Simulation summary

Formula & Space group & Functional & Result \\
\hline
Ag$_4$Mg$_2$CaSr$_5$ & I4/mmm & HSE & volume per atom 32 Å^3/atom \\
HfTiZrPd & P4mm & GGA-PBEsol & compression modulus 130 GPa \\